Computed values

Task: estimate the r2SCAN+U result for Zn2Mn2Nb2O9 (space group P-3c1).
Answer: magnetic moment 0.00 μB/atom

Q: What does r2SCAN+U give for orthorhombic Fe2MnNi3O8 (space group Imma)?
A: The magnetic moment is 0.00 μB/atom.

Q: What does r2SCAN+rVV10 give for cubic Cs2Te(110) surface (space group Fm-3m)?
A: The surface energy is 0.21 J/m2.

Q: What does r2SCAN+rVV10 give for cubic Sn4PoSe3(100) surface (space group Pm-3m)?
A: The surface energy is 0.24 J/m2.